Simulation summary

formula  symmetry  theory  calculated bandgap [eV]
LaPt4CuAl2  C2/m  OFR2  0.00